Simulation summary

3C-SiC in No. 216, Cr-on-C substitution, net charge +2, 2 unpaired e⁻, Cr relaxes off-site to a V-Cr_i-like complex, 1E20 defects/cc, no scattering by free electrons or holes; HSE06 (partly with r2SCAN force constants) + T-matrix and Boltzmann transport (remark: the same calculation in r2SCAN missed its lab check on dopants that give free carriers; the defect's scattering is probably a little low; leaves out scattering by the defect's spin or reorientation; may not be converged in the phonon mesh; from a small supercell, whose images affect the defect strongly; the force constants are rough); lattice thermal conductivity at 300 K (free paths limited by boundaries to 20 nm): 25.1 W/(m K); lattice thermal conductivity at 300 K (free paths limited by boundaries to 100 nm): 45.6 W/(m K); lattice thermal conductivity at 300 K (free paths limited by boundaries to 1000 nm): 67.1 W/(m K)